DFT results

Calculations on a neutral tin-on-sulfur antisite (next to 4 Hg and 2 Sn) in HgSn$_2$S$_3$ in I4/mmm (30-atom cell, from the pure elements) with DFT (PBEsol) yield a formation energy of 0.09 eV. Calculations on a neutral indium-on-bismuth antisite in BiInAu$_4$Sb$_2$ in I4/mmm (32-atom cell, from the pure elements) with mBEEF (remark: doubtful: it includes the strain energy of another functional's geometry) yield a formation energy of -0.28 eV. With SOGGA11, we obtain for neutral carbon at an interstitial site in InNiSc$_2$ in P4/mmm (32-atom cell, from the pure elements) (remark: doubtful: it includes the strain energy of another functional's geometry) a formation energy of -0.79 eV. With r2SCAN+D3(BJ)+SOC, we obtain for a neutral vanadium-site vacancy (next to 8 V) in MoV$_3$ in Fm$\bar{3}$m (32-atom cell, V-rich) a formation energy of 3.09 eV. With PET-OMat-S (machine-learned potential), we obtain for a neutral yttrium-site vacancy in Rh$_4$YLaSi$_4$ in P4/mmm (40-atom cell, from the pure elements) a formation energy of 4.04 eV. With r2SCAN meta-GGA, we obtain for a neutral Te vacancy (site 2 of 7) in CdHg6Te7 in R3m (42-atom cell, from the pure elements) (remark: doubtful: it includes the strain energy of another functional's geometry) a formation energy of 1.45 eV. With DFT (PBEsol), we obtain for a neutral H interstitial in CaYPd5Ge2 in P4/mmm (36-atom cell, from the pure elements) a formation energy of -0.12 eV. With HSE06 hybrid DFT, we obtain for a neutral Sb interstitial in LaPt3Sb in I4mm (25-atom cell, from the pure elements) (remark: doubtful: it includes the strain energy of another functional's geometry) a formation energy of 0.82 eV. With MACE-MPA-0 (machine-learned potential), we obtain for a neutral native manganese interstitial in SnMn$_2$S$_6$ in C2/m (27-atom cell, from the pure elements) (remark: doubtful: it includes the strain energy of another functional's geometry) a formation energy of -0.83 eV. Calculations on a neutral rhodium-on-magnesium antisite in Rh$_2$MgSi in P4/mmm (32-atom cell, from the pure elements) with r2SCAN meta-GGA yield a formation energy of 1.14 eV. Calculations on a neutral antimony-site vacancy (site 2 of 2) in Sn$_2$Sb$_2$Te$_5$ in Cm (36-atom cell, from the pure elements) with r2SCAN meta-GGA (remark: doubtful: it includes the strain energy of another functional's geometry) yield a formation energy of 0.66 eV. Calculations on a neutral cobalt-site vacancy (site 2 of 2) in Al$_5$PtCo$_4$ in P4/mmm (40-atom cell, from the pure elements) with r2SCAN+rVV10 yield a formation energy of 1.37 eV. With r2SCAN+rVV10, we obtain for a neutral Cu vacancy (next to 4 Ag, 6 Cu and 2 Ni) in NiAgCu6 in Pm (32-atom cell, from the pure elements) (remark: doubtful: it includes the strain energy of another functional's geometry) a formation energy of 0.91 eV. With r2SCAN-L, we obtain for a neutral gold-site vacancy (12-fold site) in GaAgAu$_5$ in P4/mmm (28-atom cell, from the pure elements) (remark: doubtful: it includes the strain energy of another functional's geometry) a formation energy of 0.46 eV. Calculations on a neutral C interstitial in CoCu2Al3 in P3m1 (54-atom cell, from the pure elements) with AM05 (remark: doubtful: it includes the strain energy of another functional's geometry) yield a formation energy of 1.01 eV. Calculations on a neutral palladium-site vacancy (next to 8 Pd and 4 Pt) in Pd$_6$PtRh in P4/mmm (32-atom cell, from the pure elements) with PET-MAD-S 1.6 (machine-learned potential) yield a formation energy of 1.57 eV.